Ge3 Ni1 Pd2 Ti3 (space group Amm2, orthorhombic) | HSE06 | density of states within about 0.2 eV of the Fermi level 0.297 states/eV per atom
NiAs-type ScTe (space group P63/mmc), -1% biaxial strain in the (11-20) plane | TPSS | density of states within about 0.2 eV of the Fermi level 0.805 states/eV per atom